With PBEsol on HSE06 geometries, we obtain for a defect pair of a substitutional C impurity and the C interstitial (C_Si–Cᵢ) in Si (charge 0, spin 1, about D2d symmetry, nucleus: Si with 1 C at 1.90 Å and 3 Si at 2.35 to 2.43 Å, 1.9 Å from the atom with the most spin, mean of 4 alike) a Voronoi spin population of the atom of 0.058 electrons.